Task: estimate the r2SCAN+D3(BJ) result for P substituting for S (site 1 of 4) in ZrTeS4 in Pmn21 (1 in 16).
Answer: substitution energy E$_{sub}$ 2.49 eV

Q: What does r2SCAN meta-GGA give for an In-for-Cd substitution in hexagonal lithium cadmium borate (1 of 6 replaced)?
A: The substitution energy E$_{sub}$ is 0.90 eV.

Q: What does r2SCAN meta-GGA give for an Ag-for-Au substitution in Au$_2$Pd$_9$Mn in P4/mmm (1 of 4 replaced)?
A: The substitution energy E$_{sub}$ is 0.11 eV.

Q: What does r2SCAN meta-GGA give for a Ba-for-Zr substitution in ferroelectric orthorhombic zirconia (1 of 16 replaced) (remark: doubtful: two programs disagree under PBEsol)?
A: The substitution energy E$_{sub}$ is 7.82 eV.

Task: estimate the r2SCAN meta-GGA result for Pb substituting for Mg in Mg2Pd3Sn3 in P63/mcm (1 in 8).
Answer: substitution energy E$_{sub}$ 1.50 eV

Task: estimate the DFT (PBEsol) result for an Au-for-Pd substitution in Pd$_3$Pt$_5$ in R-3m (1 of 12 replaced).
Answer: substitution energy E$_{sub}$ 0.21 eV

Q: What does DFT (PBEsol) give for a Br-for-At substitution in Ca$_2$SbAt in R-3m (1 of 7 replaced)?
A: The substitution energy E$_{sub}$ is -0.64 eV.

Task: estimate the PET-MAD-S 1.6 (machine-learned potential) result for Si substituting for Al in ZrNbAlC in P-3m1 (1 in 8).
Answer: substitution energy E$_{sub}$ -0.23 eV

Q: What does SOGGA11 give for a Si-for-Al substitution (site 8 of 15) in Al$_{13}$Co$_4$ in Pnnm (1 of 78 replaced) (remark: doubtful: it includes the strain energy of another functional's geometry)?
A: The substitution energy E$_{sub}$ is 0.80 eV.

Q: What does WC give for Al substituting for Co in CoPd3Si4 in Pm (1 in 4) (remark: doubtful: it includes the strain energy of another functional's geometry)?
A: The substitution energy E$_{sub}$ is 1.83 eV.

Task: estimate the r2SCAN+SOC result for a Bi-for-Ca substitution in ordered Sr$_{0.5}$Ca$_{0.5}$NbO$_3$ in I-42m (1 of 4 replaced).
Answer: substitution energy E$_{sub}$ 5.21 eV

Task: estimate the MS1 result for an In-for-Tl substitution in Tl$_2$TeCl$_2$Br$_4$ in C2/m (1 of 8 replaced) (remark: doubtful: it includes the strain energy of another functional's geometry).
Answer: substitution energy E$_{sub}$ 0.56 eV

Q: What does SevenNet-0 (machine-learned potential) give for a Pb-for-Bi substitution in BiCu$_2$O$_4$ in C2/c (1 of 4 replaced)?
A: The substitution energy E$_{sub}$ is 0.76 eV.

Q: What does r2SCAN+rVV10 give for a Cr-for-vanadium substitution (site 2 of 2) in InV$_4$C$_2$As in P-6m2 (1 of 16 replaced)?
A: The substitution energy E$_{sub}$ is 1.23 eV.

Task: estimate the r2SCAN+SOC result for Cd substituting for Sb in BaCuSbSe3 in P-1 (1 in 6) (remark: doubtful: it includes the strain energy of another functional's geometry).
Answer: substitution energy E$_{sub}$ -1.06 eV

Task: estimate the r2SCAN meta-GGA result for a Cl-for-S substitution (site 2 of 3) in AlPS$_3$Se in P1 (1 of 18 replaced).
Answer: substitution energy E$_{sub}$ 0.06 eV